DFT results

bare (0001)-oriented slab of hexagonal La2O3, Cl atom (bonded to 3 La of the surface) of reacted Si2Cl6 (split into Cl4Si2 (on La and O) and 2 × Cl (on La)), adsorbed at a surface density of 0.83 × 10¹⁴ per cm² | r²SCAN on r²SCAN+rVV10 geometries (remark: other products may be lower) | ground-state q_Bader(Cl) -0.78 e
amorphous HfO2 with 6.7 F atoms/nm², Cl atom (bonded to Ti; Cl-Ti 2.19 Å) of intact adsorbed TiCl4, adsorbed at a surface density of 0.84 × 10¹⁴ per cm² | r²SCAN on r²SCAN+rVV10 geometries (remark: one small patch, and a learned potential made the glass; the surface is metastable, as it has a lower form; a bond of the surface opens) | ground-state q_Bader(Cl) -0.48 e | net Bader charge of the core-ionized chlorine atom, core-hole charge included 0.10 e | core-hole-induced increase in the adsorbate's Bader electron count (overestimates CT) 0.21
pristine bixbyite-type In2O3(111), Cl atom (in Cl3Zr; bonded to Zr, and to In of the surface; one of 2 alike) of reacted ZrCl4 (split into Cl3Zr (on In and O) and Cl (on In)), adsorbed at a surface density of 0.56 × 10¹⁴ per cm² | r²SCAN on r²SCAN+rVV10 geometries (remark: other products may be lower) | ground-state q_Bader(Cl) -0.66 e | net Bader charge of the core-ionized chlorine atom, core-hole charge included 0.04 e | core-hole-induced increase in the adsorbate's Bader electron count (overestimates CT) 0.25 | range of initial-state Cl 2p3/2 core-level shifts among like atoms (max − min) 0.26 eV
α-cristobalite SiO2(101) with 4.9 single silanols per nm², Cl atom (in C6H18ClInSbSi2; bonded to In; accepting an H bond from O) of the adsorbed product of the step O-InCl2* + Sb(SiMe3)3 → O-InCl(Sb(SiMe3)2)* + SiMe3Cl (earlier: InCl3 monomer binds at O-H and loses Cl as HCl), coverage 0.61 per nm² | r²SCAN on r²SCAN+rVV10 geometries (remark: the product may have lower forms; less sure, as electrons probably drifted into a level that the hole pulls down) | net Bader charge of the core-ionized chlorine atom, core-hole charge included 0.07 e | core-hole-induced increase in the adsorbate's Bader electron count (overestimates CT) 0.12
Mo2C in Pbcn, No. 60, diffusion of interstitial Cl, highest saddle on the diffusion path lying in the (010) plane, nearest neighbours of Cl: 6 Mo, 4 C, host C displaced from lattice positions | r2SCAN meta-GGA | Cl Bader charge -0.80 e | QTAIM atomic basin volume of Cl 13.6 Å3
Ru(0001) surface with a 1/4 ML p(2×2) oxygen adlayer in hcp hollow sites, Cl atom (in Cl4W; bonded to W, and to Ru of the surface) of reacted WCl6 (split into Cl4W (on O and Ru) and 2 × Cl (on Ru)), adsorbed at a surface density of 0.99 × 10¹⁴ per cm² | r²SCAN on r²SCAN+rVV10 geometries (remark: other products may be lower) | ground-state q_Bader(Cl) -0.44 e | net Bader charge of the core-ionized chlorine atom, core-hole charge included 0.01 e | core-hole-induced increase in the adsorbate's Bader electron count (overestimates CT) 0.76
TaN(100) (cubic, clean, distorted), Cl atom (bonded to Si, and to Ta of the surface; Cl-Si 2.50 Å, Cl-surface Ta 2.52 Å; one of 3 alike) of intact adsorbed Si2Cl6, adsorbed at a surface density of 0.65 × 10¹⁴ per cm² | r²SCAN on r²SCAN+rVV10 geometries (remark: the thin slab distorts; the surface is metastable, as it has a lower form; partly dissociated, with a bond stretched by over 18%) | ground-state q_Bader(Cl) -0.66 e | net Bader charge of the core-ionized chlorine atom, core-hole charge included -0.03 e | core-hole-induced increase in the adsorbate's Bader electron count (overestimates CT) 0.55
bare (0001)-oriented cobalt surface, Cl atom (in Cl4W; bonded to W) of the adsorbed product of the step WCl5 → WCl4* + Cl*, adsorbed at a surface density of 1.19 × 10¹⁴ per cm² | r²SCAN on r²SCAN+rVV10 geometries (remark: the program warned about the relaxation's electronic state; the product may have lower forms) | ground-state q_Bader(Cl) -0.52 e | net Bader charge of the core-ionized chlorine atom, core-hole charge included 0.02 e | core-hole-induced increase in the adsorbate's Bader electron count (overestimates CT) 0.79